Calculated properties

Ga4InNAs4 in No. 160
functional: PBEsol
shear modulus (Hill average): 41.34 GPa
Young's modulus (Hill average): 105.0 GPa
elastic constant C11: 139.7 GPa
elastic constant C12: 48.55 GPa
elastic constant C13: 38.87 GPa
elastic constant C33: 153.5 GPa

Ra2YPO6 in Fm-3m
functional: PBEsol
shear modulus (Hill average): 90.46 GPa
Young's modulus (Hill average): 228.1 GPa
Poisson's ratio (Hill average): 0.261
longitudinal speed of sound in a polycrystal: 5.772 km/s
transverse speed of sound in a polycrystal: 3.284 km/s

GaSr2Ge in No. 38
functional: PET-MAD-S 1.6 (machine-learned potential)
shear modulus (Hill average): 29.34 GPa
Young's modulus (Hill average): 70.10 GPa
Poisson's ratio (Hill average): 0.195
longitudinal speed of sound in a polycrystal: 4.171 km/s
transverse speed of sound in a polycrystal: 2.568 km/s
elastic Debye temperature: 272.6 K

IrSbTe in P213
functional: r2SCAN
shear modulus (Hill average): 88.89 GPa
Young's modulus (Hill average): 218.4 GPa
elastic constant C11: 280.1 GPa
elastic constant C12: 61.01 GPa
elastic constant C44: 77.28 GPa

Ni3Cu3Pt2 in No. 69
functional: HSEsol
remark: doubtful
shear modulus (Hill average): 60.41 GPa
Young's modulus (Hill average): 163.5 GPa
energy of mixing from PtNi3 and PtCu3 in the Pm-3m structure: 10.94 meV/atom
Poisson's ratio (Hill average): 0.353
longitudinal speed of sound in a polycrystal: 4.580 km/s
transverse speed of sound in a polycrystal: 2.182 km/s

GaCuSe2 in No. 84
functional: r2SCAN
shear modulus (Hill average): 5.99 GPa
Young's modulus (Hill average): 15.25 GPa
elastic constant C11: 17.76 GPa
elastic constant C12: 4.89 GPa
elastic constant C13: 3.65 GPa

H2AlCl5 in No. 1
functional: rVV10
shear modulus (Hill average): 4.98 GPa
Young's modulus (Hill average): 12.47 GPa
Poisson's ratio (Hill average): 0.254

Al3CoSc3Ge2 in No. 189
functional: SevenNet-l3i5 (machine-learned potential)
shear modulus (Hill average): 45.47 GPa
Young's modulus (Hill average): 119.1 GPa
elastic constant C11: 159.8 GPa
elastic constant C12: 75.07 GPa
elastic constant C13: 78.38 GPa
elastic constant C33: 154.0 GPa

Au3K2Cs in No. 123
functional: PET-OMat-S (machine-learned potential)
shear modulus (Hill average): 7.50 GPa
Young's modulus (Hill average): 18.90 GPa
elastic constant C11: 23.18 GPa
elastic constant C12: 8.26 GPa
elastic constant C13: 8.62 GPa
elastic constant C33: 20.46 GPa

Mo3Nb2Hf in No. 65
functional: MACE-MPA-0 (machine-learned potential)
shear modulus (Hill average): 58.54 GPa
Young's modulus (Hill average): 161.7 GPa
Poisson's ratio (Hill average): 0.381
longitudinal speed of sound in a polycrystal: 5.432 km/s
transverse speed of sound in a polycrystal: 2.380 km/s
elastic Debye temperature: 308.4 K

MgNaAsO4 in No. 82
functional: PBEsol
shear modulus (Hill average): 17.47 GPa
Young's modulus (Hill average): 46.42 GPa
elastic constant C11: 76.10 GPa
elastic constant C12: 32.96 GPa
elastic constant C13: 36.33 GPa

ordered Mg0.2Hg0.8O in No. 82
functional: MACE-MPA-0 (machine-learned potential)
remark: doubtful: the cell is unstable against strain in DFT
shear modulus (Hill average): 14.44 GPa
Young's modulus (Hill average): 41.17 GPa
elastic constant C11: 107.9 GPa
elastic constant C12: 81.36 GPa
elastic constant C13: 88.61 GPa
elastic constant C33: 102.0 GPa

IrCdRbBr4Cl2 in No. 5
functional: HISS
shear modulus (Hill average): 6.84 GPa
Young's modulus (Hill average): 18.05 GPa
highest zone-centre vibration of the computed cell: 322.3 cm⁻¹
energy of mixing from RbCdIrCl6 and RbCdIrBr6 in the P312 structure: -0.226 meV/atom
Poisson's ratio (Hill average): 0.319
longitudinal speed of sound in a polycrystal: 2.426 km/s

MgY2ScN in P4/mmm
functional: PET-OMAD-S (machine-learned potential)
shear modulus (Hill average): 55.98 GPa
Young's modulus (Hill average): 136.4 GPa
elastic constant C11: 141.0 GPa
elastic constant C12: 36.92 GPa
elastic constant C13: 54.14 GPa
elastic constant C33: 160.0 GPa

Ta5W2 in R-3m
functional: PET-OMAD-S (machine-learned potential)
shear modulus (Hill average): 42.12 GPa
Young's modulus (Hill average): 118.1 GPa
elastic constant C11: 255.0 GPa
elastic constant C12: 176.0 GPa
elastic constant C13: 166.6 GPa
elastic constant C33: 271.8 GPa

CaZnOSe in P63mc
functional: SevenNet-0+D3(BJ) (machine-learned potential)
shear modulus (Hill average): 31.59 GPa
Young's modulus (Hill average): 82.57 GPa
elastic constant C11: 117.3 GPa
elastic constant C12: 54.08 GPa
elastic constant C13: 48.40 GPa
elastic constant C33: 106.1 GPa

Al4PN3 in No. 221
functional: PET-OMat-S (machine-learned potential)
shear modulus (Hill average): 134.1 GPa
Young's modulus (Hill average): 319.6 GPa
highest zone-centre vibration of the computed cell: 685.0 cm⁻¹
Poisson's ratio (Hill average): 0.191
longitudinal speed of sound in a polycrystal: 9.970 km/s
transverse speed of sound in a polycrystal: 6.159 km/s

Au2ZrSr in No. 123
functional: PET-OMat-S (machine-learned potential)
shear modulus (Hill average): 23.98 GPa
Young's modulus (Hill average): 63.98 GPa
elastic constant C11: 86.54 GPa
elastic constant C12: 55.67 GPa
elastic constant C13: 44.75 GPa
elastic constant C33: 116.1 GPa

GaYF6 in No. 225
functional: PET-MAD-S 1.6 (machine-learned potential)
shear modulus (Hill average): 38.88 GPa
Young's modulus (Hill average): 102.5 GPa
elastic constant C11: 238.3 GPa
elastic constant C12: 21.89 GPa
elastic constant C44: 16.31 GPa
Poisson's ratio (Hill average): 0.318

Ga2GeTe in I-42d
functional: PBEsol
shear modulus (Hill average): 30.21 GPa
Young's modulus (Hill average): 75.81 GPa
elastic constant C11: 79.06 GPa
elastic constant C12: 38.28 GPa
elastic constant C13: 36.94 GPa

In3ZnSr2 in No. 8
functional: MACE-MPA-0 (machine-learned potential)
shear modulus (Hill average): 20.95 GPa
Young's modulus (Hill average): 51.76 GPa
Poisson's ratio (Hill average): 0.235
longitudinal speed of sound in a polycrystal: 3.269 km/s
transverse speed of sound in a polycrystal: 1.924 km/s
elastic Debye temperature: 207.6 K

Ge8SSe3Te4 in R-3m
functional: PBEsol
shear modulus (Hill average): 41.44 GPa
Young's modulus (Hill average): 101.2 GPa
elastic constant C11: 114.2 GPa
elastic constant C12: 28.02 GPa
elastic constant C13: 42.27 GPa
elastic constant C33: 91.87 GPa

ZnCaBaSb2 in No. 36
functional: SevenNet-0 (machine-learned potential)
shear modulus (Hill average): 11.86 GPa
Young's modulus (Hill average): 31.60 GPa
Poisson's ratio (Hill average): 0.332
longitudinal speed of sound in a polycrystal: 3.064 km/s
transverse speed of sound in a polycrystal: 1.537 km/s
elastic Debye temperature: 161.4 K

InSc2N3 in No. 71
functional: r2SCAN
shear modulus (Hill average): 132.3 GPa
Young's modulus (Hill average): 325.8 GPa
Poisson's ratio (Hill average): 0.231
longitudinal speed of sound in a polycrystal: 8.116 km/s
transverse speed of sound in a polycrystal: 4.798 km/s